Computed values

Mo-Cu-Co compound MoCuCo (space group No. 11) | HSE06 (remark: doubtful: it includes the strain energy of another functional's geometry) | formation enthalpy: 0.48 eV per atom
V6MnCo (space group Cmmm), Cmmm order | r2SCAN+rVV10 | volume: 12.1 A^3/atom
ordered Sc0.4In0.4Ga0.2N (space group No. 166) | PET-OMat-S (machine-learned potential) | lowest ω_opt(Γ) (< 0 if imaginary): 63.36 cm-1
C8H8BrNO2 (space group No. 4) | r2SCAN+D3(BJ) | calculated E_gap: 2.62 eV
CoHgF2 (cobalt mercury fluoride) (space group No. 166), parallel spin alignment | HSE06 | total magnetic moment per atom: 0.72 μB per atom
Ru-Ir-Co-Ni compound Ru2IrCo3Ni2 (space group No. 47), (001)-plane biaxial strain: +1.5%, cell clamped out of plane | PET-OMat-S (machine-learned potential) | strain energy: 7.970 meV atom⁻¹ | average in-plane stress (tensile positive): 6.781 GPa
HfZrTiS6 (space group Cm) | LDA (remark: doubtful: it includes the strain energy of another functional's geometry) | formation enthalpy: -1.68 eV per atom
Cu-Zn compound Cu4Zn5 (space group No. 139), under biaxial strain of +1% in the (001) plane | vdW-DF-C09 | DOS near E_F (about ±0.2 eV): 0.218 states/eV per atom
Sc2PtCu2 (space group I4/mmm) | vdW-DF3-opt2 | DOS near E_F (about ±0.2 eV): 0.393 states/eV per atom
NaAgSe (space group Cmme), on the lattice of NaAgS | HSE06 | calculated E_gap: 2.94 eV
V2W2Mo3 (space group C2/m) | PBEsol | formation enthalpy: -0.10 eV per atom
RuCoNi2Si8 (ruthenium cobalt nickel silicide) (space group No. 166) | r2SCAN | calculated E_gap: 0.00 eV
CaTlO6I (space group No. 149) | r2SCAN (remark: doubtful) | hole effective mass (harmonic mean over directions): 4.609 m₀
TlVF8 (thallium vanadium fluoride) (space group No. 38), uniaxial ε_[001] = +2%, ε_⊥ = 0 | BEEF-vdW | CBM effective mass: 0.57 m₀
Mg3Hg2S5 (space group I-4m2), on the lattice of Mg3Hg2Se5 | mTASK | CBM effective mass: 0.40 m₀
Ga4Al3P6As (space group No. 160), at the lattice parameters of In4Al3P6As | r2SCAN | CBM effective mass: 0.10 m₀
K2SnF6 (potassium tin fluoride) (space group No. 162) | HSE06 | calculated minimum direct band gap: 7.866 eV
Br (space group I4/mmm) | rVV10 | DOS near E_F (about ±0.2 eV): 0.465 states/eV per atom | average band velocity magnitude at E_F: 11.95 10⁵ m/s
Ir-Ni-Ga compound Ir4Ni3Ga (space group No. 139) | r2SCAN (remark: doubtful: it includes the strain energy of another functional's geometry) | formation enthalpy: -0.04 eV per atom
Ca-Cu-Ni compound Ca8CuNi3 (space group No. 6) | r2SCAN | DOS near E_F (about ±0.4 eV): 0.747 states/eV per atom
Sc2InS (scandium indium sulfide) (space group No. 160), sheared by +2.25% between the [0001] and [1-100] axes | MACE-MPA-0 (machine-learned potential) | strain energy: 1.542 meV atom⁻¹ | shear stress component: 1.044 GPa
PdNO2F6 (space group No. 65) | vdW-DF-C09 (remark: doubtful: it includes the strain energy of another functional's geometry) | formation enthalpy: -1.11 eV per atom
TaZrW2C4 (tantalum zirconium tungsten carbide) (space group No. 10) | PET-OMAD-S (machine-learned potential) | Hill-averaged shear modulus G_H: 159.2 GPa | modulus of elasticity (Hill average): 406.7 GPa | Hill-averaged Poisson ratio: 0.278 | polycrystalline P-wave velocity: 6.285 km/s | polycrystalline shear wave velocity: 3.487 km/s | θ_D from elastic constants: 521.4 K
KReBr6 (space group R-3) | OFR2 (remark: doubtful: it includes the strain energy of another functional's geometry) | formation enthalpy: -0.86 eV per atom
InTe (space group Pm-3m) | SCAN | DOS near E_F (about ±0.2 eV): 0.615 states/eV per atom | average band velocity magnitude at E_F: 7.581 10⁵ m/s
Tl3Ga3Se4Te2, free-standing 2D crystal | rSCAN (remark: doubtful) | ionization potential: 5.37 eV
Fe-Co compound Fe7Co2 (space group No. 164), under biaxial strain of +0.5% in the (0001) plane | PBEsol | DOS near E_F (about ±0.2 eV): 0.630 states/eV per atom | spin polarisation near the Fermi level: 11.47 % | largest local spin magnetic moment μ_spin: 2.549 Bohr magnetons | strain energy: 0.646 meV atom⁻¹ | average in-plane stress (tensile positive): 2.186 GPa
Hf-Co-Ni compound Hf2Co3Ni4 (space group No. 12) | PBEsol | formation enthalpy: -0.42 eV per atom
Zr3GaC (zirconium gallium carbide) (space group No. 221) | PET-OMat-S (machine-learned potential) (remark: without LO-TO splitting) | highest-frequency Γ mode without LO–TO splitting: 593 cm-1
MgIn7La4Pt2Li2 (space group P1), -1% biaxial strain in the (001) plane | r2SCAN | unit-cell parameter a: 5.901 Å | b lattice parameter: 8.746 Å | lattice parameter c: 8.823 Å | density ρ: 7.763 g/cm3 | mean NN distance: 2.870 Å | minimum distance from Li to its nearest neighbors: 2.752 Å
ordered AlP0.2As0.6Sb0.2 (space group No. 44), Imm2 configuration, 20% heteroatomic pairs | MACE-MPA-0 (machine-learned potential) | volume: 23.9 A^3/atom
TiNb2Si3Ge3 (space group C2) | SOGGA11 | formation enthalpy: -0.46 eV per atom